DFT results

[LDA] MgZnO2 (I41/amd), at 5 GPa: volume = 9.0 Å³ per atom